Calculated properties

compound & space group & functional & remark & highest phonon wavenumber at q = 0 (without LO–TO splitting) [1/cm] \\
\hline
TaMoNiAl9 & R3 & PET-OMat-S (machine-learned potential) & without LO-TO splitting & 383 \\
ZrV2C2 & Immm & MACE-MPA-0 (machine-learned potential) & without LO-TO splitting & 592 \\